- HfO₂ (space group Pca2₁), complex of hafnium-site silicon and an interstitial hydrogen atom, charge 0, spin 1/2, about C1 symmetry, nucleus: Hf with 7 O at 2.09 to 2.28 Å, 3.29 Å from the atom with the most spin: PBEsol on HSE06 geometries (remark: this charge is never the stable one; the electron may be partly the host's own; the isotropic part lacks core polarization) ¹⁷⁷Hf Fermi contact hyperfine interaction 9.28 MHz, axial part (A∥ − A_iso)/2 of the ¹⁷⁷Hf hyperfine tensor 0.74 MHz
- α-GaN, complex of gallium-site cadmium and gallium-site iron, charge -1, spin 5/2, about Cs symmetry, nucleus: Fe with 4 N at 1.90 to 1.99 Å, part of the defect and with the most spin: DFT-HSE06 (remark: transition-metal guests' couplings missed their lab check; the orbital term is left out, and may be large) ⁵⁷Fe Fermi contact coupling -15.2 MHz, anisotropic ⁵⁷Fe hyperfine coupling constant b (A∥ = a + 2b) -0.21 MHz
- antiferrodistortive SrTiO₃, titanium-site vanadium, charge -1, spin 1, about C1 symmetry, nucleus: O with 1 Ti at 1.92 Å, 1 V at 1.97 Å and 3 Sr at 2.66 to 2.84 Å, 1.97 Å from the atom with the most spin: DFT-HSE06 (remark: some of the distortion may be the host's own) p-projected spin magnetization within the atom's PAW sphere -0.010 electrons
- second transition state for Si-N bond cleavage in the silicon nitride cluster model Si(OH)₃-NHSiH₃ by H₃PO₄ in water, 2 further explicit waters, etchant at 1 mol/L, associative path; at this point: Si-N breaks: ωB97M-V/SMD//B3LYP-D4 Wiberg bond index (WBI) for the Si-N bond to the departing group 0.17, q_IAO(central Si) 1.91 e, intrinsic atomic orbital (IAO) charge of the departing nitrogen -0.99 e
- α-quartz SiO₂(0001) at an F density of 9.7 per nm², etch step (*O)2SiF2 + F(g) → (*O)SiF3 + *O• (F• breaking the Si-O back bond, from the Si side), periodic surface cell, 1.44 nm² in area: rev-vdW-DF2//r²SCAN+rVV10 (remark: not checked against measurements) binding energy of the reactant on the surface before reaction (negative if bound) -0.47 eV, reaction energy from the separated reactants to the product -0.82 eV, reaction energy from the separated reactants to the product, at the best site found -1.04 eV
- reaction HfCpCl* → Hf(Cp)* + Cl* on Hf/N-terminated HfN(100): RPBE//rev-vdW-DF2 activation energy (E_a) relative to the adsorbed reactant state 0.82 eV
- oxygen vacancy near the a-SiO₂/a-InGaZnO₄ interface (model 2), 1.7 Å into the a-SiO₂ from interface 1: TASK (remark: one site in one model; a metastable level in HSE06; a nearby site is lower; a lower state of another sort isn't counted; includes a wider rearrangement of the stack; the same calculation in HSE06 missed its lab check) defect level (+2/+1) above E_V of a-InGaZnO₄ 2.13 eV
- c-Si, interstitial molybdenum atom, uncharged: r²SCAN + T-matrix (remark: not checked against measurements) lowest resonance frequency in phonon scattering from the phase shifts, including broad resonances 6.4 THz